DFT results

* aqueous cleavage of the Si-O bond of Si(OH)2-O in the ring Si(OH)2O(Si(OH)2O) (a cluster model of strained SiO2) by F⁻, 3 added explicit waters, c(etchant) = 1 mol/L, along the associative path: PBE0-D3(BJ)/SMD//B3LYP-D4 (remark: this method missed its lab check) Gibbs free energy of the reactant complex relative to the separated reactants at 25 °C -8.3 kJ/mol, Gibbs energy of activation Δ‡G for TS1 measured from the isolated reactants (formation of the Si-F bond, 25 °C) 21.2 kJ/mol, free energy of the adduct intermediate relative to the isolated reactants at 25 °C -37.9 kJ/mol, ΔG of TS2 vs. separated reactants (Si–O cleavage, 25 °C) -31.5 kJ/mol, product-complex free energy at 25 °C, referenced to the free reactants -72.4 kJ/mol
* gas-phase DI process e⁻ + TiCl2(OH)2 → 2e⁻ + TiCl2(OH)⁺ + OH: B2GP-PLYP-D3(BJ)//ωB97X-D3(BJ) (remark: not checked against measurements) 0 K thermochemical limit for the reaction 12.83 eV
* Lu-Ag compound LuAg4 (I4/m), r2SCAN-relaxed structure: LAK ⟨vF⟩ 7.96 ×10⁵ m/s
* gas-phase reaction [Y(NHtBu)3]2 → 2 Y(NHtBu)3: a collision-limit estimate on ωB97M(2)//PBE0-D3(BJ) (remark: not checked against measurements) upper-bound log10 k(p→∞) at 200 °C, with k in s⁻¹ -8.4, upper-bound log10 k(p→∞) at 300 °C, with k in s⁻¹ -3.4, upper-bound log10 k(p→∞) at 400 °C, with k in s⁻¹ 0.0
* amorphous InGaZnO4 cooled from the melt at 3 K/ps, Ga atom (neighbours O at 1.81, 1.83 and 1.92 Å; H at 1.65 Å; nearest metal Zn at 3.06 Å; 1.65 Å from the defect) at an O vacancy holding two H (charge +2; as one H on metal and a hydroxyl; the missing O was bonded to 1 In, 1 Ga and 2 Zn; nearest metals Ga at 1.9 Å, Zn at 2.1 Å, Zn at 2.5 Å, In at 2.6 Å and Ga at 3.5 Å): DFT-r2SCAN (remark: not checked against measurements; a learned potential made the glass; includes a lasting rearrangement of the glass; without the cell's charged background, about 0.2 eV higher per unit of positive charge; with the core hole its sign may differ) ΔEB(Ga 1s, initial state) with respect to the pristine-film Ga average 0.13 eV, defect-induced initial-state shift in the Ga 1s binding energy of the same atom 0.25 eV
* initially clean a-Al2O3 after O → 2 F exchange at 9.9 O sites per nm², 1.11 nm² surface cell: r2SCAN+rVV10 (remark: a rebuilt layer, which a real surface needn't reach; from a provisional projection; one patch of a glass that a learned potential made; the slab may be too thin) mean ICOHP in the starting surface of the aluminum–oxygen back bonds that remain intact, surface Al subsequently bonded to 2 added F -5.63 eV, back-bond strength as mean ICOHP after modification, intact Al–O bonds of surface Al bonded to 2 added F -5.61 eV
* amorphous ternary oxide containing indium and gallium in a mole ratio of 3 to 1, O atom (bonded to 3 In and 1 Ga; 3.65 Å from the defect) at interstitial H (charge -1; as a hydroxyl; nearest metals In at 2.6 Å, Ga at 2.6 Å, In at 2.8 Å, In at 2.8 Å and In at 3.1 Å): DFT-r2SCAN (remark: not checked against measurements; a learned potential made the glass; it may ionize in a larger cell; metals trap two of the electrons, and in HSE06 such forms are almost never as stable as charge +1; includes a lasting rearrangement of the glass; without the cell's charged background, about 0.2 eV higher per unit of positive charge; with the core hole its sign may differ) ΔEB(O 1s, initial state) with respect to the pristine-film O average 0.50 eV, defect-induced initial-state shift in the O 1s binding energy of the same atom 0.25 eV
* one Cl2 molecule on free-standing pristine hexagonal bilayer SiO2: transition-state theory on RPBE-D3(0) on r2SCAN+rVV10 geometries (remark: not checked against measurements; rough, by a factor of ten or more; no tunnelling) log10 of the permeation rate per pore in s⁻¹ from the gas at 1 bar and 25 °C -30.3, log10 of the permeation rate per pore in s⁻¹ from the gas at 1 bar and 400 °C -11.3
* tungsten oxide (WO3) (P2_1/c), interstitial silicon (Si_i): r2SCAN with HSE06 band edges (remark: a further charge may be stable; a lower state may be missing) q_max (stable charge states) 4 e, minimum stable charge q_min 0.00 e
* yttrium aluminum nitride (YAl3N4) (Cm), substitutional molybdenum impurity at the yttrium site (Mo_Y), alloy with an ordered atomic arrangement: DD-RSH-CAM shortest Mo–N separation, defect charge +3 1.82 Å, off-centre displacement of the Mo atom at charge +3 0.04 Å, shortest Mo–N separation, defect charge +2 1.86 Å, off-centre displacement of the Mo atom at charge +2 0.02 Å, shortest Mo–N separation, defect charge +1 1.96 Å, off-centre displacement of the Mo atom at charge +1 0.10 Å
* gaseous HfClBr2⁺, cation of: dibromochlorohafnium: ωB97M-V//ωB97X-D3(BJ) ground state multiplicity M 1
* a free-standing (011) film of 8 cation layers cut from monoclinic (P21/c) HfO2, with 1 × (3 O replaced by 2 N) on each face per 37 Å² cell: HSE06 on r2SCAN+rVV10 geometries (remark: this method missed its lab check; the k-mesh can miss a band edge) ionization energy from the bulk VBM averaged over both surfaces 6.56 eV
* gas-phase dissociative ionization e⁻ + TeHMe → TeH⁺ + CH3 + 2 e⁻: r2SCAN-D4//ωB97X-D3(BJ) (remark: not checked against measurements) 0 K thermochemical limit for the reaction 11.08 eV
* clean Cu(110) surface, recoil ejection of Cu from the surface, kick 25° from the outward normal at a random open azimuth to the Cu atom, which has 7 Cu-Cu bonds to the surface and is outermost, 0.72 nm² cell at 0 K, one trajectory after a recoil of 6.516 eV: r2SCAN molecular dynamics normal kinetic energy of the Cu atom at 130.84 fs 0.73 eV, normal kinetic energy of the Cu atom at 167.59 fs 0.44 eV
* gas-phase dissociative electron attachment e⁻ + SiH3(OtBu) → SiH3 + OtBu⁻: PBE0-D3(BJ)//ωB97X-D3(BJ) (remark: not checked against measurements) 0 K thermochemical limit for the reaction 2.81 eV
* elementary step SiBr4* + * → SiBr3* + Br* on C54-TiSi2(111) with Si termination: harmonic transition-state theory on optB88-vdW//rev-vdW-DF2 (remark: the same calculation in rev-vdW-DF2 missed its lab check on barriers) 200 °C forward rate constant, log10(k/s⁻¹) 8.5, 300 °C forward rate constant, log10(k/s⁻¹) 9.3, 400 °C forward rate constant, log10(k/s⁻¹) 9.8, log10(k_rev/s⁻¹) at 300 °C, per site at unit coverages 0.0, log10 of the reactive sticking coefficient at 300 °C -2.5
* 7.5 F atoms/nm² at the interface between MnP-type PtSi(010) and MnP-type PtSi(010), stack order bottom → top, close-packed rows ∥: DFT-r2SCAN (remark: an idealized interface) Bader net charge per nm² of interface, F -6.7 e/nm²
* cleavage of CH3N(CH2)CHC(CH2)O* into CH3NCHC(CH2)O* and CH2* on δ-Ni2Si(100) terminated by Ni (axis convention b < a < c): harmonic transition-state theory on optB88-vdW//rev-vdW-DF2 (remark: the same calculation in rev-vdW-DF2 missed its lab check on barriers) 200 °C forward rate constant, log10(k/s⁻¹) 1.8, 300 °C forward rate constant, log10(k/s⁻¹) 3.8, 400 °C forward rate constant, log10(k/s⁻¹) 5.2, log10(k_rev/s⁻¹) at 300 °C, per site at unit coverages 2.1
* diamond-cubic Ge (Fd-3m), Ti on Ge's site, in its lowest form at each charge: DD-r2SCAN isotropic elastic dipole in charge state 0 (positive for lattice expansion) 3.5 eV
* disordered RuO2 layer on Ru(0001), with 3.8 OH per nm² (a model of ruthenium's native oxide), inhibitor layer of aniline (bound by aniline + OH* → C6H6N* + H2O), 1.57 nm² cell: optB88-vdW//r2SCAN+rVV10 (remark: r2SCAN+rVV10 missed its lab check on layers' densities and losses; its electronic state is in doubt; one patch of a glass that a learned potential made; sensitive to the site) number of molecules per unit area at saturation (until sites run out or further molecules gain over 0.6 eV less than the first) 3.8 molecules per nm²
* the aqueous oxidation of the Si-H bond of Si(SiH3)3-H (a cluster model of silicon) by H2O2 with HCl, 3 further explicit waters, etchant at 1 mol/L, its parts already together, one-step oxidation: ωB97M-V/SMD//B3LYP-D4 (remark: this method missed its lab check; the change with temperature is unreliable; probably too high, as this functional overestimates saddles with a long O-O bond) activation free energy at 80 °C (largest rise from the reactants or any earlier minimum) 148.5 kJ/mol, log10 k (Eyring, per bond, k in s⁻¹, 80 °C, 1 M preassociated etchant) -9.1
* MeOH adsorbed on W(110), with half a layer of O in threefold hollows (2×1), molecularly adsorbed at 0.88 per nm²: vdW-DF2 shortest O_ads–W_surf bond distance 2.38 Å
* Al + Al system (two neutral atoms in free space), head-on approach along the lowest potential curve found, at the stated c.m. energy: scalar-relativistic CCSD(T) (remark: not checked against measurements) turning-point distance for a collision energy of 1 eV 1.877 Å, turning-point distance for a collision energy of 3 eV 1.735 Å, turning-point distance for a collision energy of 10 eV 1.469 Å, turning-point distance for a collision energy of 30 eV 1.134 Å, turning-point distance for a collision energy of 100 eV 0.812 Å, turning-point distance for a collision energy of 300 eV 0.595 Å
* gas-phase oxidative addition Rh(C2H4)2(acac) + H2O → RhH(C2H4)2(acac)(OH), acac: acetylacetonate: ωB97X-D3(BJ) reaction entropy change ΔS at 298 K and a pressure of 1 bar -126.6 J/(mol K), change in zero-point energy on reaction 2.1 kJ/mol